DFT results

Compound  Symmetry  Functional  Calculated energy gap [eV]
Ba2CaSr  #160  HSE06  0.00